DFT results

We ran HSE on LaGeAl3 [I4mm] and found that its formation enthalpy is -0.4 eV/atom.
We ran HSE on tetragonal ZrTaGa<sub>4</sub>Al<sub>6</sub> [I-42m] and found that its formation enthalpy is -0.2 eV/atom.
When monoclinic SnSi<sub>4</sub> [C2/m] is calculated with SCAN (remark: doubtful: it includes the strain energy of another functional's geometry), the formation enthalpy is 0.1 eV/atom.
Measurements on In2O3 (Ia-3) find a formation enthalpy of -221.3 kcal/mol (298 K). When In2O3 [R3m] is calculated with GGA-PBEsol, the formation enthalpy is -1.6 eV/atom.
We ran r2SCAN+D3(BJ)-ATM on MgAgCl3 [R-3] and found that its formation enthalpy is -1.6 eV/atom.
We ran HSE on Ba2CaAl [P4/mmm] (remark: doubtful: it includes the strain energy of another functional's geometry) and found that its formation enthalpy is -0.1 eV/atom.
We ran PET-OMat-S (machine-learned potential) on HfTiCo2W2 [Imm2] and found that its formation enthalpy is -0.1 eV/atom.
When orthorhombic Ca<sub>2</sub>LaSe<sub>3</sub> [Immm] is calculated with GGA-PBEsol, the formation enthalpy is -2.0 eV/atom.
When tetragonal Li<sub>4</sub>In<sub>3</sub>Ga [P4/mmm] is calculated with PET-OMat-S (machine-learned potential) (remark: doubtful: it relaxed to a cell whose proportions differ from the given one's by over 8%), the formation enthalpy is -0.3 eV/atom.
We ran GGA-PBEsol on rhombohedral BiCrF<sub>6</sub> [R-3] and found that its formation enthalpy is -2.5 eV/atom.
When monoclinic Cs<sub>6</sub>Au<sub>2</sub>IBr<sub>3</sub> [C2] is calculated with r²SCAN, the formation enthalpy is -1.5 eV/atom.
When tetragonal HfAu<sub>6</sub>Ga [P4/mmm] is calculated with DFT-LDA (remark: doubtful: it includes the strain energy of another functional's geometry), the formation enthalpy is -0.2 eV/atom.